Calculated properties

Compound; Case; Method; Remark; Result
2H-WSe₂; complex formed by a tungsten monovacancy and an oxygen substitutional on selenium, 2H polytype, experimental lattice constants, charge state -2; r2SCAN; "such values missed their lab check, which had only other elements; the ground state's spin is unsure"; "initial-state W 4f core-level binding-energy shift relative to the perfect crystal, averaged over 2 atoms 2.4 Å from the defect center -0.09 eV; initial-state chemical shift of the selenium 3d binding energy for one atom 2.6 Å from the centre of the defect, referenced to the perfect lattice -1.50 eV; initial-state Se 3d core-level binding-energy shift relative to the perfect crystal, averaged over 2 atoms 2.8 Å from the defect center -1.50 eV; initial-state chemical shift of the selenium 3d binding energy for one atom 3.3 Å from the centre of the defect, referenced to the perfect lattice -1.34 eV; initial-state Se 3d core-level shift (CLS, binding-energy scale) from the perfect lattice for one atom in the shell 3.4 Å from the defect center, ranked 3rd of the shell's 3 site classes by decreasing value -1.44 eV; Se 3d BE shift vs. defect-free bulk in the initial-state approximation (single atom 3.4 Å from the defect centre, 2nd highest in value of 3 environments at this distance) -0.68 eV"
2H-WS₂; complex formed by the hydrogen interstitial and a chlorine substitutional on sulfur, 2H polytype, experimental lattice constants, charge state 0; r2SCAN; such values missed their lab check, which had only other elements; "initial-state ΔEB(W 4f), defective minus perfect crystal, for a single atom 2.5 Å from the defect centre (lower signed value of 2 site types there) -0.73 eV; initial-state W 4f core-level binding energy shift relative to the pristine crystal, averaged over 2 atoms at 2.5 Å from the defect center (higher value of 2 inequivalent site types at that distance) 0.23 eV; initial-state S 2p core-level binding-energy shift relative to the perfect crystal, averaged over 3 atoms 3.0 Å from the defect center -0.04 eV; initial-state S 2p core-level binding-energy shift relative to the perfect crystal, averaged over 2 atoms 3.2 Å from the defect center 0.02 eV; initial-state S 2p core-level binding-energy shift relative to the perfect crystal, averaged over 2 atoms 3.5 Å from the defect center 0.06 eV; initial-state S 2p core-level binding-energy shift relative to the perfect crystal, averaged over 2 atoms 3.6 Å from the defect center 0.01 eV"